RPBE run on Ti-site W at the (011) twin boundary in the C54 phase of TiSi2, one solute atom per 1.13 nm², with a the shortest axis and c the longest (remark: not checked against measurements) finished: solute segregation energy to the energetically preferred site from a substitutional site in bulk TiSi2 (negative if bound) = 0.08 eV